Computed values

* intact In–O bond near the amorphous HfO2/amorphous In3GaZn2O8 interface, 2.3 Å into the amorphous In3GaZn2O8 from interface 1, total charge 0, reaction: among the atoms of In-O + HF, a step that breaks O-H and forms O-H: HISS (remark: one path at one site in one model; not checked against measurements) energy of the initial state with respect to the neutral site plus free HF -0.27 eV, FS energy referenced to the separated reactants, neutral site and gas-phase HF 0.20 eV
* a regular Zn-O bond near the interface of amorphous Al2O3 on amorphous InGaZn4O7, 0.2 Å into the amorphous Al2O3 from interface 1, total charge 0, reaction: among the atoms of Zn-O + HF, a step that breaks Zn-O, O-H, O-Al, Al-O, Al-O, Al-O, Al-O and F-H and forms Ga-O, O-Al, O-Al, O-Al, Al-O, Al-F, Al-O, Al-O, Al-O, Al-F, Al-O and O-H: HSE06 (remark: one path at one site in one model; an end point may not be fully relaxed; may include a change elsewhere in the stack; the path dips below its start; not checked against measurements) energy of the initial state with respect to the neutral site plus free HF 0.53 eV